First-principles data

formula & functional & remark & result \\
\hline
CH$_{3}$NH$_{2}$* → CH$_{2}$NH$_{2}$* + H* on Ru(10-15) & RPBE//rev-vdW-DF2 & - & activation energy from the adsorbed reactant 0.70 eV; transition-state energy referenced to the vapor-phase reactant -0.17 eV \\
MoI$_{2}$* → MoI* + I* on Mo(110) & rev-vdW-DF2 & this method missed its lab check; a bond is so stretched that an adsorbate may be little more than its pieces & activation energy from the adsorbed reactant 0.42 eV \\